Simulation summary

| crystal | space group | functional | bulk modulus [GPa] |
|---|---|---|---|
| niobium aluminum arsenide Nb3Al5As | #5 | PET-OMat-S (machine-learned potential) | 122 |